Computed values

Sn2Sb2Te5 in P-3m1, start: r²SCAN by derived from G0W0@r²SCAN => calculated absolute difference between the G0W0 band gap and 0.95 eV 0.47 eV
wolframite-type scandium orthotantalate in No. 13 by DFT (r2SCAN) => formation enthalpy -3.49 eV per atom
α-yttrium trialuminide by r²SCAN+rVV10 => cell volume per atom 19.5 Å^3/atom
KNaGa₂H₈ in No. 166 by hybrid DFT (HSE06) => calculated minimum vertical gap between the valence and conduction bands 6.02 eV